Simulation summary

CH2NC(CH3)NC* + O* → CHNC(CH3)NC* + OH* on Ru(10-15) | harmonic transition-state theory on optB88-vdW//rev-vdW-DF2 (remark: the same calculation in rev-vdW-DF2 missed its lab check on barriers) | lg(kf/s⁻¹) at 200 °C, site-normalised, unit coverages: -5.0 | lg(kf/s⁻¹) at 300 °C, site-normalised, unit coverages: -1.8 | lg(kf/s⁻¹) at 400 °C, site-normalised, unit coverages: 0.4 | log10 of the reverse reaction rate per site in s⁻¹ at unit coverages and 300 °C: 0.8
*MoOCl2 → *MoOCl + *Cl over Mo(111) | harmonic transition-state theory on r2SCAN+rVV10//rev-vdW-DF2 (remark: the same calculation in rev-vdW-DF2 missed its lab check on barriers) | lg(k_fwd/s⁻¹) at 200 °C: 9.3 | lg(k_fwd/s⁻¹) at 300 °C: 9.9 | lg(k_fwd/s⁻¹) at 400 °C: 10.4 | log10 of the reverse reaction rate per site in s⁻¹ at unit coverages and 300 °C: 7.8